Computed values

When Pb4SSe2Te (P2/m) is calculated with r2SCAN (remark: doubtful), the harmonic mean of the directional hole effective masses is 0.122 m₀.

We ran PBEsol on AlAs8Ga3In4 (P-4m2, no. 115) (-3% [110] uniaxial strain) and found that its strain energy per atom is 4.074 meV/atom and its longitudinal stress in uniaxial tension (+) or compression (−) is -1.613 GPa.

When AlIr6Zn5 (Immm, no. 71) is calculated with vdW-DF-cx, the electronic density of states near the Fermi level (within about 0.4 eV) is 0.718 states/eV per atom.

When CdCoAl4O8 (F-43m) is calculated with r2SCAN, the D_calc is 4.831 g/cc, the ⟨d_NN⟩ is 1.936 Å, the cell length a is 8.242 Å and the average distance from the Cd site to its 4 nearest neighbors is 2.070 Å.